First-principles data

Na3NbF8 in C2/c by r2SCAN + SOC => spin-orbit-induced spin splitting in the valence band 0.00 meV, valence-band spin-splitting coefficient α 0.00 eV Å, spin splitting ΔCB 0.00 meV, SOC-induced spin-splitting parameter α (conduction band) 0.00 eV Å